- protonolysis reaction Pt(CH3)2(CO)2(g) + CH3CH2OH(g) → Pt(CH3CH2O)(CH3)(CO)2(g) + CH4(g): ωB97X-D3(BJ) d(Pt–O) of the new bond in the first product 1.97 Å, Pt-O Mayer BO (bond formed, product 1) 0.71, net atomic charge of Pt in the first product by Hirshfeld partitioning 0.33 e, newly formed H–C bond distance in product 2 1.10 Å, BO_Mayer(H–C) of the new bond in product 2 1.00
- 3C-SiC in F-43m, Cu on Si's site, charge -1, 2 unpaired electrons, no free-carrier scattering, 1e20 defects/cm³, 300 K, relaxation-time approximation: HSE06 (partly with r2SCAN force constants) + T-matrix and Boltzmann transport (remark: the same calculation in r2SCAN missed its lab check on dopants that give free carriers; the defect's scattering is probably a little low; leaves out scattering by the defect's spin or reorientation; may not be converged in the phonon mesh; rough, as its electronic state depends on the k-points) upper cutoff frequency for 50% of the cumulative phonon thermal conductivity 3.7 THz, Λph at 50% cumulative κph 120 nm
- (SH + H)/Ge(100)-(2×1) with one pair on every dimer and all pairs oriented alike along the row, band of the Hf-Cl stretch of Cl bonded to Hf (the lower in wavenumber of 2 such; one mode per cell) at the reacting site after the step S-H* + HfCl4 → S-HfCl3* + HCl, cell area 1.3 nm²: PBEsol (remark: the product may have lower forms) bond length averaged over the stretching bonds 2.384 Å
- amorphous In-Ga oxide (In:Ga = 1:5), O atom (bonded to 1 In and 2 Ga; to 3 Ga without the defect; 2.69 Å from the defect) at an O vacancy holding one H (charge -1; as H on metal; the missing O was bonded to 1 In and 2 Ga; nearest metals In at 1.9 Å, Ga at 2.0 Å, Ga at 2.8 Å, Ga at 3.5 Å and Ga at 3.6 Å): LAK on r2SCAN geometries (remark: such values missed their lab check; a learned potential made the glass; it may ionize in a larger cell; metals trap two of the electrons, and in HSE06 such forms are almost never as stable as charge +1; the sign means little, as η is near 1) ¹⁷O QCC (C_Q) -4.93 MHz
- polar orthorhombic (Pca21) Hf0.5Zr0.5O2 with Sn on 6.25% of the cation sites, (111) epitaxial film, +2% biaxial strain, alloy modeled by one Hf15Zr15Sn2O64 SQS: PBEsol (remark: not checked against measurements) computed bandgap (counting any defect levels) 3.6 eV
- amorphous In-Ga-Zn oxide (In:Ga:Zn = 1:4:1), O atom (bonded to 3 Ga; 3.40 Å from the defect) at an O vacancy holding one H (charge -1; as H on metal; the missing O was bonded to 3 Ga and 1 Zn; nearest metals Ga at 1.5 Å, Ga at 1.8 Å, Zn at 2.2 Å, Ga at 2.4 Å and Zn at 3.4 Å): r2SCAN (remark: such values missed their lab check; a learned potential made the glass; it may ionize in a larger cell; metals trap two of the electrons, and in HSE06 such forms are almost never as stable as charge +1) ¹⁷O QCC (C_Q) 4.97 MHz, EFG tensor asymmetry 0.51
- HfZrO4 in Pc, Al on Zr's site next to W on Hf's site, polar orthorhombic phase, Hf and Zr in alternate (001) planes, charge +2, spin 1/2, about C1 symmetry, nucleus: O with 1 Al at 1.99 Å, 1 Zr at 2.06 Å and 1 Hf at 2.16 Å, 2.35 Å from the atom with the most spin: DD-PBE0 on HSE06 geometries isotropic ¹⁷O HFCC -36.8 MHz, ¹⁷O anisotropic hfi parameter (A∥ − a)/2 -33.0 MHz, CQ(¹⁷O) -2.44 MHz, local spin population from Voronoi analysis 0.199 electrons
- bare Mo(110) substrate, ordered monolayer of the thiol C6HF5S (R-SH → RS* + ½ H2, R = pentafluorophenyl): rev-vdW-DF2 (remark: this kind of calculation missed its lab check; at one density or more, a packing with broken molecules is lower, so the layer may not last) SAM packing density with the lowest energy per adsorbate (2.86 vs 3.58 vs 4.09) 3.58 molecules/nm²